Computed values

According to HSE06, TiMo2 (P6_3/mmc) has a bulk modulus of 215 GPa.

At the SevenNet-0 (machine-learned potential) level, Nb2Co8NiTa (P3m1) shows a bulk modulus of 217 GPa.

According to r²SCAN, Y2Co5Sb2 (P4/mmm) (remark: doubtful) has a bulk modulus of 83 GPa.

At the optPBE-vdW level, Be4OsGe (F-43m) (on the lattice of Be4FeGe) shows a bulk modulus of 243 GPa.

At the MACE-MPA-0 (machine-learned potential) level, Sc5In3 (P6_3/mcm) shows a bulk modulus of 63 GPa.

At the SevenNet-l3i5 (machine-learned potential) level, Mg2ZnAl (P6_3/mmc) shows a bulk modulus of 43 GPa.

At the r²SCAN level, Ti3Pt2NiSi3 (P3m1) shows a bulk modulus of 175 GPa.

According to GGA-PBEsol, FeCuSi (P6_3/mmc) (remark: not the ground state) has a bulk modulus of 193 GPa.

At the SevenNet-l3i5 (machine-learned potential) level, AuLi4 (I4/m) shows a bulk modulus of 26 GPa.

At the GGA-PBEsol level, ordered Ga0.5Al0.5P0.5Sb0.5 (Pmc2_1) shows a bulk modulus of 66 GPa.

According to r²SCAN, Ca4HgPb2 (R-3m) has a bulk modulus of 35 GPa.

According to GGA-PBEsol, Hf4NbCrN6 (Amm2) has a bulk modulus of 251 GPa.

At the MACE-MPA-0 (machine-learned potential) level, Ta3WC3 (R3m) shows a bulk modulus of 297 GPa.

At the PET-OMat-S (machine-learned potential) level, TiMn4Mo (F-43m) shows a bulk modulus of 205 GPa.

According to r²SCAN, Cu2HgGeSeS2Te (Cm) (on the lattice of Cu2HgSiSeS2Te) has a bulk modulus of 72 GPa.

At the PET-OMat-S (machine-learned potential) level, Ti6SnBi2 (P-62m) shows a bulk modulus of 99 GPa.